MgIrP (magnesium iridium phosphide) (P-6m2) by optB88-vdW → N(E) within ~0.2 eV of EF 0.487 states/eV per atom
SrMg5 intermetallic (P6/mmm) by DFT-LDA → bulk modulus K 37 GPa
FeNi3Al4 intermetallic (P4/mmm), -1.2% biaxial strain in the (100) plane by DFT (PBEsol) → minimum optical phonon frequency ω_min at the Γ point (imaginary modes negative) 126.1 1/cm
Mg4OTe3 (R3m) by r2SCAN meta-GGA (remark: without LO-TO splitting) → highest Γ-point phonon frequency 608 1/cm
ordered GeS0.5Se0.5 (I41/amd) by optB88-vdW → heat of formation -0.34 eV atom⁻¹
ScCo2Al intermetallic (Fm-3m), on the lattice of ScCo2Sn by HSE03 → theoretical band-gap energy 0.00 eV
VNi intermetallic (P4/mmm) by DFT (PBEsol) → bulk modulus K 227 GPa
MgYNiCu intermetallic (F-43m) by MACE-MPA-0 (machine-learned potential) (remark: without LO-TO splitting) → highest Γ-point phonon frequency 208 1/cm